Zr4RhGa in I422, neutral Rh on the Zr site, relative to the pure elements, supercell of 24 atoms by PBEsol => defect formation energy -0.08 eV
InSn2Se4(110) surface in I-42d, d_slab = 7.0 Å by PET-MAD-S 1.6 (machine-learned potential) => specific surface energy 0.30 J/m2
Ag2In2TeSe3 in C2 by r2SCAN => transverse sound velocity v_t of the polycrystalline aggregate 1.556 km/s, elastic-constant Debye temperature T_D 169.0 K
CuNiIrS4 in Imma, Al substituting for Ir, 1 in 4 by r2SCAN+SOC (remark: doubtful: it includes the strain energy of another functional's geometry) => ΔE_sub -1.77 eV